Computed values

Crystal  System  Theory  Remark  ¹⁷O quadrupole coupling C_Q (eQV_zz/h) [MHz]  η (EFG)
amorphous mixed oxide of indium, gallium and zinc in the atomic proportions 3:2:1  O atom (bonded to 1 In, 2 Ga and 1 Zn at 1.84 to 2.62 Å), quenched structure 3, no defects  r²SCAN  such values missed their lab check; a learned potential made the glass; the sign means little, as η is near 1  2.74  0.98
amorphous In-Zn mixed oxide with a molar In-to-Zn ratio of 1:2  O atom (neighbours Zn at 1.97 Å (which has 4 O), Zn at 2.01 Å (4 O), In at 2.15 Å (6 O), Zn at 2.20 Å (4 O); 3.18 Å from the defect) at an O vacancy (charge 0; the missing O was bonded to 2 In and 2 Zn; nearest metals In at 1.7 Å, Zn at 2.1 Å, Zn at 2.4 Å, In at 2.6 Å and Zn at 3.2 Å)  r²SCAN  such values missed their lab check; a learned potential made the glass; it may ionize in a larger cell  -1.68  0.62